[r²SCAN] calcium lanthanum thorium nitride (CaLa2ThN4) [No. 139]: formation energy from the elements = -1.58 eV per atom
[GGA-PBEsol] zirconium copper antimonide (Zr5CuSb3) [No. 193], neutral missing Cu atom (VCu), 36-atom supercell: near-Fermi-level density of states (DOS, window half-width ≈ 0.4 eV) = 0.641 states/eV per atom
[r²SCAN] cadmium mercury telluride (Cd3Hg2Te5) [No. 44], (100) face, 4.6 Å slab: IP = 5.44 eV
[r²SCAN] PbCo2F6 [P-31m], neutral Co interstitial, 27-atom cell: cell spin magnetic moment = 19 μ_B, highest spin moment of any atom = 2.759 μ_B
[SevenNet-0 (machine-learned potential)] La-Co-Rh-Pt compound La2CoRh3Pt6 [No. 12] (remark: not the ground state): polycrystalline transverse sound velocity = 1.951 km/s, Debye characteristic temperature from elastic data = 248.0 K
[BEEF-vdW] In2Ga3As4Sb [F222], Hg substituting for In, 1 in 6: energy of substitution = 0.89 eV
[r²SCAN] copper nickel oxide (Cu2NiO3) [No. 59], (100) face, 5.9 Å slab (remark: not the ground state): net magnetization = 0.48 Bohr magnetons per atom
[GGA-PBEsol] La-Pt-Ni-Pd compound LaPtNi3Pd [No. 74]: K0 = 166 GPa
[HSE] SbSeO, Pb substituting for Sb in a sheet, 1 in 10: energy of substitution = 0.23 eV
[SevenNet-l3i5 (machine-learned potential)] C5 N1 Si5 W1 [No. 1], middle pair: energy of the pair relative to the two isolated defects = 0.113 eV
[MS1] Pd-Zn compound PdZn7 [No. 225], Co substitutional on Pd (CoPd), 1 in every 4 substituted (remark: doubtful: it includes the strain energy of another functional's geometry): energy of substitution = 1.19 eV
[GW (G0W0@r2SCAN)] magnesium zinc oxide (MgZn4O5) [No. 160], N substitutional on O (NO) (site 4 of 5), with 6.67% nitrogen (remark: doubtful): calculated maximum gap around the Fermi energy = 1.185 eV [measured: Zn0.8Mg0.2O (alloy, wurtzite, P63mc): optical gap 3.75 eV (film, 300 K, nominal composition, Mg fraction 0.1725 by EDX, Tauc plot of absorption)]
[GGA-PBEsol] cesium lithium gallium oxide (Cs2Li3GaO4) [No. 72], neutral missing Li atom (VLi) (site 1 of 2), 40-atom cell, chemical potentials of the pure elements: formation energy E_f = 3.99 eV
[PET-MAD-S 1.6 (machine-learned potential)] As1 Ba2 Pd6 Si1 [No. 166]: lowest q = 0 optical phonon frequency ν_opt (minus sign if imaginary) = 40.65 cm⁻¹
[r²SCAN] Zr2Ti3NbN6 [Pmm2], neutral N vacancy (site 6 of 6), 48-atom cell: near-Fermi-level density of states (DOS, window half-width ≈ 0.4 eV) = 0.415 states/eV per atom
[HISS] As1 Mn2 P1 Pt10 [No. 139]: near-Fermi-level density of states (DOS, window half-width ≈ 0.4 eV) = 0.308 states/eV per atom, spin polarization around the Fermi energy = 1.15 %, highest spin moment of any atom = 4.504 μ_B
[GGA-PBEsol] Mg-Pd-Al compound Mg3Pd4Al2 [No. 164], (10-10) face, 11.3 Å slab: work function Φ = 3.91 eV
[r²SCAN] Mo2Sb3 [C2/m], Cd substituting for Sb (site 3 of 3), 1 in 18 (remark: doubtful: the average over energy may be far from the value at the Fermi level itself, and can even change the other way): near-Fermi-level density of states (DOS, window half-width ≈ 0.4 eV) = 0.467 states/eV per atom
[r²SCAN] magnesium zinc aluminum germanide (Mg3ZnAl3Ge2) [No. 189], (10-10) face, 11.7 Å slab: work function Φ = 3.71 eV
[r2SCAN+SOC] dicalcium cuprate (Ca2CuO3) [No. 71], Sn substitutional on Ca (SnCa), 1 in every 10 substituted: near-Fermi-level density of states (DOS, window half-width ≈ 0.4 eV) = 0.149 states/eV per atom
[r2SCAN+D3(BJ)+SOC] Mo1 S1 Se1 [No. 160], two-dimensional crystal, 1-layer slab (remark: doubtful): IP = 6.16 eV
[GGA-PBEsol] WMoAl2 [P4mm]: near-Fermi-level density of states (DOS, window half-width ≈ 0.4 eV) = 0.530 states/eV per atom
[HSE03] As4 Ga1 In4 N1 [No. 82], (100) face, 4.5 Å slab: CBM depth below vacuum = 4.36 eV
[r2SCAN+D3(BJ)] Hf3 S3 Se7 Sn2 [No. 156]: unit-cell edge length a = 3.741 Å, unit-cell edge length c = 30.73 Å